Task: estimate the HSEsol result for the (010) surface of Li2ZrO3 (Cmmm) (9.5 Å film).
Answer: EA 1.81 eV

Task: estimate the DFT (r2SCAN) result for the (11-20) face of hexagonal YPdAs (P6_3mc) (8.6 Å film).
Answer: EA 3.54 eV